DFT results

DFT (r2SCAN) predicts that Ca3Zn4Si4 (space group Immm) has a bare conduction-electron plasma energy E<sub>p</sub> of 3.52 eV, a minimum principal-axis bare plasma energy ħω_p,min of 1.54 eV, a lowest bulk plasmon energy of 13.98 eV, an absorptance averaged over the solar spectrum in the opaque limit of 54 %, a visible light transmittance of a 10 nm film of 28 % and a spectral width of the hyperbolic regime of 0.33 eV.
r2SCAN+U predicts that NaNi(SO<sub>4</sub>)F·2H<sub>2</sub>O (space group P2<sub>1</sub>/m) has a hole effective mass along [010] of 4.7 m_e, a hole band mass in a direction inclined at 2° to [001] of 5.0 m_e and a hole effective mass at 2 degrees from the direction perpendicular to the bc plane of 32 m_e.
DFT (r2SCAN) predicts that OsTl<sub>3</sub>Na<sub>2</sub>O<sub>6</sub> (space group C2/m) has a Drude plasma frequency of 1.37 eV, a Fermi velocity v<sub>F</sub> (rms) of 2.40 ×10⁵ m/s, a product of resistivity and mean free path of 68.1 ×10⁻¹⁶ Ω m², an ω<sub>p</sub>,min of 0.88 eV, an ω<sub>p</sub>,max of 1.97 eV and a product of resistivity and electron mean free path along the most favourable axis of 35.2 ×10⁻¹⁶ Ω m².
DFT (r2SCAN) predicts that Ca2Pt7InP3 (space group I-4m2) has an imaginary dielectric function ε<sub>2</sub> (interband only) at 0.5 eV of 36, an imaginary dielectric function ε<sub>2</sub> (interband only) at 0.75 eV of 31, an imaginary dielectric function ε<sub>2</sub> (interband only) at 1 eV of 34, an imaginary dielectric function ε<sub>2</sub> (interband only) at 1.25 eV of 36, an imaginary dielectric function ε<sub>2</sub> (interband only) at 1.5 eV of 35 and an imaginary dielectric function ε<sub>2</sub> (interband only) at 2 eV of 21.
DFT (r2SCAN) gives AgRh<sub>2</sub>Mg<sub>3</sub> (space group Cmmm) a real part ε<sub>1</sub> of the complex permittivity for 633 nm light of -7.9 and an imaginary part of the dielectric function at 633 nm of 16.
DFT (r2SCAN) predicts that GaZnSr<sub>2</sub> (space group P2<sub>1</sub>/m) has an intensity reflection coefficient at 450 nm of 48 %, an intensity reflection coefficient at 550 nm of 48 %, an intensity reflection coefficient at 633 nm of 51 % and an intensity reflection coefficient at 650 nm of 52 %.
r2SCAN+rVV10 gives PaRb<sub>8</sub>O<sub>6</sub> (space group R-3) a real part ε<sub>1</sub> of the complex permittivity for 633 nm light of 3.2 and an imaginary part of the dielectric function at 633 nm of 0.45.
DFT (r2SCAN) gives AlZr<sub>3</sub>C<sub>2</sub> MAX phase a second-order elastic constant C<sub>11</sub> of 326 GPa, a second-order elastic constant C<sub>12</sub> of 75.6 GPa, a second-order elastic constant C<sub>13</sub> of 72.2 GPa, a second-order elastic constant C<sub>33</sub> of 267 GPa and a second-order elastic constant C<sub>44</sub> of 105 GPa.